1T-WS2 (space group P-3m1)
functional: revTPSS
remark: doubtful: it includes the strain energy of another functional's geometry
relative energy vs. the 2H polytype: 314.9 meV per atom